compound & symmetry & functional & formation energy [eV per atom] \\
\hline
InBaKAs2 & C2/m, no. 12 & r²SCAN+rVV10 & -0.84 \\
Bi-IV & - & r²SCAN+rVV10 & 0.12 \\
ThCe5P6 & C2/m, no. 12 & r2SCAN & -1.78 \\
RhNiCa2Sb2 & Ibam, no. 72 & r2SCAN & -0.77 \\
K3Co2Br8 & R-3m & r²SCAN+U+rVV10 & -1.16 \\
AlAuAgCu & F-43m, no. 216 & r2SCAN & -0.17 \\
Mg4NaAs3 & R-3m, no. 166 & r2SCAN & -0.77 \\
Ti6Cs2O13 & C2/m, no. 12 & r2SCAN & -3.16 \\